hybrid DFT (HSE06) run on Ba₃MnSb₂O₆ in P3̄m1, (101̄0) surface, 5.0 Å slab finished: calculated energy band gap = 0.0 eV
r²SCAN+SOC run on Ta3MoAsP3 in Amm2, V substituting for Mo, 25% V finished: near-Fermi-level density of states (DOS, window half-width ≈ 0.4 eV) = 0.305 states/eV per atom
PET-OMat-S (machine-learned potential) run on Sc₅AgSe₄S₄ in Imm2 finished: ΔH_f = -1.6 eV per atom
DFT (r2SCAN) run on RaSrNiWO₆ in F4̄3m, S replacing O (SO), 1/24 substitution (remark: not the ground state) finished: energy of substitution = 3.8 eV
hybrid DFT (HSE06) run on Sc₄FeGa, (010) slab, approximately 12 Å thick, indexed in the ordered unit cell, with Mg on the outermost Sc sites finished: workfunction = 3.5 eV
HSE12 run on Ba₂VS₄ in P2₁/m finished: near-Fermi-level density of states (DOS, window half-width ≈ 0.4 eV) = 0.000 states/eV per atom, maximum atom-resolved spin moment = 0.950 μB
PET-OMat-S (machine-learned potential) run on ordered Fe₈In₀.₅Ga₀.₅ in C2/m finished: average volume per atom = 12 A^3/atom
HSE12s run on Mg₂Sc₂Ag₃ in R3̄m finished: calculated energy band gap = 0.0 eV
hybrid DFT (HSE06) run on Zn₃S₂Se in P4̄m2, P replacing S (PS) (site 2 of 2), 1/16 substitution finished: calculated largest eigenvalue gap in the neighborhood of the Fermi level = 2.709 eV, calculated ε(lowest unoccupied) − ε(highest occupied) = 0.000 eV
N12 run on In2GaAlTe4 in I-42m, neutral Ga interstitial, 32-atom cell, from the pure elements (remark: doubtful: it includes the strain energy of another functional's geometry) finished: defect formation energy = 1.1 eV
hybrid DFT (HSE06) run on WRh2Co in Ama2, (100) surface, 8.5 Å film finished: magnetization M = 0.3 Bohr magnetons per atom
DFT (r2SCAN) run on ordered In₀.₃₇₅Ga₀.₆₂₅As in Pm, neutral Ga vacancy defect (VGa) (site 5 of 5), 32-atom supercell, referenced to the pure elements (remark: doubtful) finished: defect formation energy = 3.5 eV